Simulation summary

(100) AgRbH2Br4 surface (space group I222), 9.2 Å thick film | HLE16 | valence band maximum below the vacuum level: 7.12 eV
scandium orthoniobate (ScNbO4) (space group C2/c), (010) face, 5.2 Å thick film | WC (remark: doubtful: the cells may differ in a second way, such as a distortion that only some of them made, so their differences needn't come from the stated change) | valence band maximum below the vacuum level: 6.39 eV
RbIF, (101) film, roughly 8 angstroms thick, using the ordered phase's crystallographic axes, outermost rubidium atoms replaced by cesium | HLE17 | valence band maximum below the vacuum level: 5.43 eV
(100) Zn2CdSTe2 surface (space group I-4m2), 4.2 Å thick film | r2SCAN | valence band maximum below the vacuum level: 5.27 eV
(010) ThLi2K2S4 surface (space group C2/m), 6.2 Å thick film | GAM | valence band maximum below the vacuum level: 3.07 eV
BiSeI (space group Pnma), (010) surface, 6.3 Å film | HSE06@PBE | valence band maximum below the vacuum level: 6.06 eV [experimental value: BiSeI (Pnma): ionisation energy 6.3 eV (approximate; BiOI contamination observed on sample surface)]
(100) HgP2 surface (space group Pna2_1), 19.6 Å thick film | r2SCAN | valence band maximum below the vacuum level: 4.94 eV
Ti2ZrSe6, neutral missing titanium atom (v_{Ti}) in a sheet, 27-site supercell | HISS (remark: doubtful) | valence band maximum below the vacuum level: 6.59 eV